compound & symmetry & case & theory & remark & result \\
\hline
monoclinic HfTaSSe$_3$ & Cm & Sb incorporated on the S sublattice (Sb$_\text{S}$), dopant: Sb, 16.7% & r2SCAN+D3(BJ) & - & mean density of states in a window of roughly ±0.4 eV centred on E$_F$ 0.325 states/eV per atom \\
B2 MgTl & Pm$\bar{3}$m & Sn incorporated on the Tl sublattice (Sn$_\text{Tl}$), dopant: Sn, 12.5% & LDA & - & mean density of states in a window of roughly ±0.4 eV centred on E$_F$ 0.394 states/eV per atom \\
Ti3CN2 & P-3m1 & Sn substituting for Ti (next to 3 C and 3 N), 1 in 12 & PBE & - & mean density of states in a window of roughly ±0.4 eV centred on E$_F$ 0.366 states/eV per atom \\
trigonal GeSi$_2$C$_2$Sn & P3m1 & neutral missing Ge atom (v$_\text{Ge}$) (site 1 of 2), 48 atoms per supercell & PW91 & - & mean density of states in a window of roughly ±0.4 eV centred on E$_F$ 0.100 states/eV per atom \\
orthorhombic silver antimonide Ag$_3$Sb & Pmm2 & Mg incorporated on the Ag sublattice (Mg$_\text{Ag}$) (site 3 of 3), 1/24 substitution & r2SCAN & - & mean density of states in a window of roughly ±0.4 eV centred on E$_F$ 0.250 states/eV per atom \\
cubic hafnium titanium nitride Hf$_3$TiN$_4$ & Pm$\bar{3}$m & C incorporated on the N sublattice (C$_\text{N}$) (next to 4 Hf and 2 Ti), 1/16 substitution & optB88-vdW & - & mean density of states in a window of roughly ±0.4 eV centred on E$_F$ 0.371 states/eV per atom \\
trigonal TaMoSSe$_3$ & P3m1 & +1% biaxial strain in the (0001) plane & PBE+SOC & doubtful & mean density of states in a window of roughly ±0.4 eV centred on E$_F$ 0.371 states/eV per atom \\
rhombohedral Co-Cu compound CoCu & R$\bar{3}$m & Al incorporated on the Co sublattice (Al$_\text{Co}$), dopant: Al, 25% & PBE & - & mean density of states in a window of roughly ±0.4 eV centred on E$_F$ 0.792 states/eV per atom; spin polarisation near the Fermi level -60.95 %; net μ$_{spin}$ per cell 3.752 μB; highest spin magnetic moment among all atomic sites 1.272 μB \\
HfZr3CN3 & Pmmm & neutral N-on-C antisite, 32-atom cell & r2SCAN+SOC & - & mean density of states in a window of roughly ±0.4 eV centred on E$_F$ 0.293 states/eV per atom \\
trigonal GeSi$_4$C & P3m1 & neutral missing Ge atom (v$_\text{Ge}$), 24 atoms per supercell & r2SCAN & doubtful & mean density of states in a window of roughly ±0.4 eV centred on E$_F$ 0.245 states/eV per atom \\
monoclinic Zr-Ti-Cu compound ZrTiCu$_2$ & Cm & Co incorporated on the Cu sublattice (Co$_\text{Cu}$) (site 1 of 3), 1/12 substitution & PBEsol & - & mean density of states in a window of roughly ±0.4 eV centred on E$_F$ 1.041 states/eV per atom \\
monoclinic Ti-W-Al compound TiWAl$_6$ & C2/m & - & revPBE & - & mean density of states in a window of roughly ±0.4 eV centred on E$_F$ 0.301 states/eV per atom \\